## cesium hexafluorobromate [R-3m, #166]
PET-OMat-S+D3(BJ) (machine-learned potential) results
lowest Γ-point phonon frequency excluding acoustic modes (imaginary reported as negative): 22.01 cm⁻¹

## RhKSSe [R3m, #160]
N12 results
calculated direct band gap: 1.142 eV

## ordered Sn$_{0.125}$Si$_{0.875}$C [P-4m2, #115]
GFN1-xTB (tight binding) results
conduction-band effective mass: 0.45 m_e

## Li$_2$MgSiSe$_4$ [I-42m, #121]
r²SCAN results
cell volume per atom: 23.4 Å^3/atom

## LaPtSb [P63mc]
GGA-PBEsol results
remark: without LO-TO splitting
top zone-centre optical mode: 182 cm⁻¹

## indium phosphate [I4$_1$/amd, #141]
PET-OMAD-S (machine-learned potential) results
arithmetic mean of the Voigt and Reuss shear moduli: 62.34 GPa
Hill-averaged Young's modulus: 164.1 GPa
elastic stiffness c11: 236.1 GPa
elastic stiffness c12: 41.34 GPa
elastic stiffness c13: 125.6 GPa
elastic stiffness c33: 384.5 GPa

## SnLaRbBr$_6$ [P312, #149]
MACE-MPA-0 (machine-learned potential) results
B$_0$: 8 GPa

## ScAsO$_3$ [R3m, #160]
r²SCAN+D3(BJ)-ATM results
m$_h$* (harmonic average over directions): 1.847 m_e

## InSbS3 [Cmc21], +2.4% uniaxial strain along [010]
r²SCAN+D3(BJ)-ATM results
energy difference ΔE with respect to the unstrained lattice: 1.220 meV atom⁻¹
uniaxial stress (+ tensile, − compressive): 0.631 GPa

## Nb2Ni4Al3Ge3 [I4/mmm], at 5 GPa
GGA-PBEsol results
lowest Γ-point phonon frequency excluding acoustic modes (imaginary reported as negative): 94.58 cm⁻¹

## Nb$_2$Zr$_2$CN [P3m1, #156]
BEEF-vdW results
N(E) within ~0.2 eV of E$_F$: 0.692 states/eV per atom

## Ni$_4$PdPt [F-43m, #216]
HISS results
calculated E$_g$: 0.00 eV

## Ga$_3$AlPAs$_2$Sb [P1, #1]
GGA-PBEsol results
calculated Vickers hardness (empirical relation): 6.089 GPa
aggregate compressional wave velocity V$_P$: 5.045 km s⁻¹
S-wave velocity of the polycrystalline material: 2.906 km s⁻¹
Debye temperature from elastic constants: 335.8 K

## Rb$_2$SeCl$_4$IBr [I4mm, #107], strained +1.5% in shear between [100] and [001]
DD-r²SCANH results
calculated E$_g$: 3.12 eV

## Ga5P4Sb [R3m]
r²SCAN results
E$_{form}$: -0.41 eV/atom

## TaAgNi2 [I4/mmm]
MACE-MPA-0 (machine-learned potential) results
arithmetic mean of the Voigt and Reuss shear moduli: 66.05 GPa
Hill-averaged Young's modulus: 177.5 GPa
elastic stiffness c11: 244.0 GPa
elastic stiffness c12: 135.6 GPa
elastic stiffness c13: 177.5 GPa
elastic stiffness c33: 242.6 GPa

## TaBiSrBaO$_6$ [Cm, #8]
GGA-PBEsol results
E$_{form}$: -2.61 eV/atom

## PbFCl-type bismuth oxybromide
HLE17 results
calculated direct band gap: 3.069 eV
measured: smallest direct gap = 3.0 eV (293 K, optical absorption)

## Sc$_4$As$_3$Se [Cmmm, #65], cell parameters taken from Sc$_4$Sb$_3$Se
rev-vdW-DF2 results
N(E) within ~0.2 eV of E$_F$: 0.347 states/eV per atom

## NiPtSi [F-43m, #216], cell parameters taken from PtPdSi
HSE06 results
remark: doubtful
N(E) within ~0.2 eV of E$_F$: 0.412 states/eV per atom
maximum site-projected spin moment: 0.016 μB

## PdZr$_2$H$_2$ [I4/mmm, #139]
vdW-DF2 results
calculated E$_g$: 0.00 eV

## MgCrH6 [R-3]
HSE06 results
remark: doubtful: it includes the strain energy of another functional's geometry
E$_{form}$: 0.28 eV/atom

## rutile tin dioxide, ε$_{biax}$ = +0.75% in the (100) plane
r²SCAN results
remark: without LO-TO splitting
top zone-centre optical mode: 758 cm⁻¹
measured: unstrained SnO2 (rutile, P42/mnm): highest zone-centre phonon = 777 cm⁻¹ (single crystal, B2g mode)

## KNaBa2Br6 [R3], +1.5% biaxial strain in the (0001) plane, other dimensions held
r²SCAN results
energy difference ΔE with respect to the unstrained lattice: 2.018 meV atom⁻¹
half-trace of the in-plane stress tensor (compression negative): 0.528 GPa